DFT results

| compound | space group | method | remark | result |
|---|---|---|---|---|
| Mg₃BN₃ | P4/mmm | PET-MAD-S 1.6 (machine-learned potential) | without LO-TO splitting | highest phonon wavenumber at q = 0 (without LO–TO splitting) 1748 cm⁻¹ |
| RhKF₆ | R-3 | GGA-PBEsol | - | lowest q = 0 optical phonon frequency ν_opt (minus sign if imaginary) 45.09 cm⁻¹ |